Calculated properties

DFT-r2SCAN run on tetragonal CrMo₄Ge₃(112) surface [I4/mcm] finished: surface energy σ = 1.84 J m-2
DFT-PBEsol run on cubic TaIrBa₂O₆(110) surface [Fm3̄m] finished: surface energy σ = 1.62 J m-2